{"compound": "RbTe₂O₆", "space_group": "R3̄m, no. 166", "system": "gap: HSE06, wavelength: 589, thickness: 500", "method": "an independent-particle absorption spectrum (r2SCAN, shifted to HSE06's gap)", "calculated absorption onset offset E_onset − Eg [eV]": 0.02, "refractive index n (λ = 589 nm)": 2.64, "birefringence value (Δn) at λ = 589 nm": 0.304}
{"compound": "Li2MgB3", "space_group": "P63/mmc", "system": "(10-10) surface", "method": "r2SCAN+rVV10", "surface formation energy [J m⁻²]": 1.0}